Computed values

Ag3PSe4 in P-43m, no. 215 by MACE-MPA-0 (machine-learned potential) (remark: without LO-TO splitting) → highest optical phonon frequency at Γ 319 cm⁻¹